First-principles data

## RbKZnSe [F-43m]
AM05+U results
hole mass (harmonic mean over directions): 0.634 m_e
shear modulus (Hill average): 8.89 GPa
Young's modulus (Hill average): 22.36 GPa
elastic constant C11: 23.97 GPa
elastic constant C12: 11.05 GPa

## CaCdNb4O12 [C2/m], -1% uniaxial strain along [010]
PBEsol results
remark: doubtful
hole mass (harmonic mean over directions): 1.359 m_e

## YCr2AlO6 [R3]
TASK results
remark: doubtful
hole mass (harmonic mean over directions): 5.169 m_e

## lead tetrafluoride [C2/c]
r2SCAN+D3(BJ) results
remark: doubtful
hole mass (harmonic mean over directions): 2.850 m_e

## Sn3Si2GeN8 [Cm], under 5 GPa
r2SCAN results
hole mass (harmonic mean over directions): 0.708 m_e

## BaSeCl [Immm]
r2SCAN results
remark: doubtful
hole mass (harmonic mean over directions): 1.625 m_e

## CuAg3Hg2Si2S8 [P1]
AM05 results
hole mass (harmonic mean over directions): 0.744 m_e

## sodium gallate [R-3m], fixed AgGaO2 cell
MS2 results
remark: doubtful
hole mass (harmonic mean over directions): 1.234 m_e

## In2Ga3P5 [Imm2]
PBEsol results
hole mass (harmonic mean over directions): 0.199 m_e
shear modulus (Hill average): 42.84 GPa
Young's modulus (Hill average): 108.2 GPa
Poisson's ratio (Hill average): 0.263
Vickers hardness (empirical estimate): 6.469 GPa

## ScZrTaO6 [P42nm]
SCAN results
hole mass (harmonic mean over directions): 2.032 m_e

## Al4B3Sb7 [Imm2]
r2SCAN results
hole mass (harmonic mean over directions): 0.151 m_e
shear modulus (Hill average): 45.39 GPa
Young's modulus (Hill average): 111.7 GPa
Poisson's ratio (Hill average): 0.231
Vickers hardness (empirical estimate): 6.855 GPa

## Sr4PSbICl [P-1], P-1 ordered phase
r2SCAN results
remark: doubtful
hole mass (harmonic mean over directions): 0.899 m_e

## Ga4AlP5 [R3m], biaxially strained by +2.4% in the (0001) plane, cell otherwise fixed
PBEsol results
hole mass (harmonic mean over directions): 0.224 m_e
energy relative to the unstrained cell: 14.22 meV/atom
mean in-plane stress, positive in tension: 4.622 GPa

## Rb2TaNbO6 [Imm2], under +3.38% shear between [010] and [100]
WC results
remark: doubtful
hole mass (harmonic mean over directions): 1.611 m_e

## BaGe3Te4 [Pm], +0.75% biaxial strain in the (100) plane
GLLB-SC results
hole mass (harmonic mean over directions): 0.473 m_e

## CaMnCl6 [R-3]
SCAN+rVV10 results
remark: doubtful
hole mass (harmonic mean over directions): 1.982 m_e

## wolframite-type gallium tantalate [P2/c], biaxially strained by +3% in the (001) plane, cell otherwise fixed
PBEsol results
remark: doubtful
hole mass (harmonic mean over directions): 2.465 m_e

## C10H12O8 [P-1], under 4.5 GPa
rVV10 results
hole mass (harmonic mean over directions): 3.447 m_e

## MgAgAs-type TiPtGe
optB88-vdW results
hole mass (harmonic mean over directions): 0.651 m_e

## NaAlSiSe4 [I-4], on the lattice of AgAlSiSe4
PBEsol results
remark: doubtful
hole mass (harmonic mean over directions): 1.381 m_e

## Ca6SO2Br6 [P-31m]
r2SCAN+D3(BJ)-ATM results
hole mass (harmonic mean over directions): 1.244 m_e

## C6H5N3OS [P21], under 6 GPa
r2SCAN+D3(BJ) results
remark: doubtful
hole mass (harmonic mean over directions): 2.831 m_e

## C10H10F6IN2P [C2/m], -1.5% biaxial strain in the (100) plane, other dimensions held
LDA results
hole mass (harmonic mean over directions): 1.587 m_e

## lutetium sulfide [Pnma], fixed Bi2S3 cell
r2SCAN+D3(BJ) results
remark: doubtful
hole mass (harmonic mean over directions): 1.477 m_e

## C3H6S [P21/c], under 1.5 GPa
mTASK results
remark: doubtful
hole mass (harmonic mean over directions): 2.887 m_e

## RbAsBr4 [C2]
PBEsol results
remark: doubtful
hole mass (harmonic mean over directions): 3.182 m_e

## InAlS2 [C2/c]
PBEsol results
hole mass (harmonic mean over directions): 0.503 m_e

## Ag3POS3 [Cm]
optB88-vdW results
hole mass (harmonic mean over directions): 0.716 m_e

## Ruddlesden-Popper barium orthostannate, under 3 GPa
r2SCAN results
hole mass (harmonic mean over directions): 1.694 m_e
median energy of the optical transitions: 9.236 eV

## AgAuZnSiS4 [I-4]
HLE16 results
hole mass (harmonic mean over directions): 1.335 m_e

## H3Se2 [P1], under 3 GPa
r2SCAN+D3(BJ) results
hole mass (harmonic mean over directions): 0.843 m_e

## InAl4P2As3 [Imm2]
OFR2 results
hole mass (harmonic mean over directions): 0.393 m_e